First-principles data

According to HSE06, interstitial Al in ZnInGaO4 in R3m (remark: the guest may have taken a host atom's site; this charge state isn't settled) has a nearest-neighbour Al–O distance, charge state +3 of 1.76 Å.
According to HSE06, an Al-on-Hf substitution in tetragonal hafnium orthosilicate in I4₁/amd has a nearest-neighbour Al–O distance, charge state +1 of 1.86 Å, an off-centre displacement of the Al atom at charge +1 of 0.46 Å, a nearest-neighbour Al–O distance, charge state -1 of 1.96 Å and an off-centre displacement of the Al atom at charge -1 of 0.28 Å.
At the HSE06 level, Al on Cu's site in Cu2O in Pn-3m shows a nearest-neighbour Al–O distance, charge state +2 of 1.73 Å, an off-centre displacement of the Al atom at charge +2 of 0.58 Å, a nearest-neighbour Al–O distance, charge state +1 of 1.76 Å, an off-centre displacement of the Al atom at charge +1 of 0.58 Å, a nearest-neighbour Al–O distance, charge state 0 of 1.78 Å and an off-centre displacement of the Al atom at charge 0 of 0.54 Å.
At the r2SCAN level, interstitial Al in C-type dysprosium(III) oxide (remark: this charge state isn't settled) shows a nearest-neighbour Al–O distance, charge state +2 of 1.74 Å, a nearest-neighbour Al–O distance, charge state 0 of 1.87 Å and a nearest-neighbour Al–O distance, charge state -1 of 1.82 Å.
At the r2SCAN level, an Al-on-Hf substitution in monoclinic hafnium dioxide in P2₁/c shows a nearest-neighbour Al–O distance, charge state 0 of 1.86 Å and an off-centre displacement of the Al atom at charge 0 of 0.35 Å.